Compound, Symmetry, Case, Method, Remark, Result
Ca8Mn3N8, C2/m, (201) surface, DFT (r2SCAN), -, surface energy γ 0.82 J m-2
MgCd2S3, No. 36, -, DD-r2SCANH with spin-orbit coupling, -, calculated band gap 3.68 eV
Sc4GaTe, No. 62, -, r2SCAN+rVV10, -, ρ_calc 4.74 g/cm^3; E_compound − E_competing phases 15 meV per atom; E_coh 4.48 eV per atom; density of states at the Fermi energy 0.61 per eV per atom
MnFe6Co, R-3m, interstitial F, DFT (r2SCAN), with a doubt in its output, binding energy (BE) of one additional F atom 0.36 eV